{"formula": "the transition state of the gas-phase reaction Ru(cyclo[CHCHCHCHN])(EtCp) + C6H5OH → Ru(OC6H5)(cyclo[CHCHCHCHN]) + EtCpH", "case": "singlet path; second reactant: a molecular model of a phenolic hydroxyl; surface modeled: an oxidised carbon mask, or a resist; EtCpH: 1-ethylcyclopentadiene", "xc": "ωB97X-D3(BJ)", "absolute value of the imaginary frequency [cm⁻¹]": 1262, "Σq_Hirshfeld (atoms of reactant 1) [e]": 0.13}